First-principles data

Formula; Space group; Case; Theory; Remark; Formation energy [eV/atom]
Mn2IrO4; Imma; Imma order with 62% unlike pairs; BLYP; "not the ground state; doubtful: it includes the strain energy of another functional's geometry"; -1.1
rhombohedral La₄AsTe₃; R3̄m; -; OFR2; doubtful: it includes the strain energy of another functional's geometry; -1.8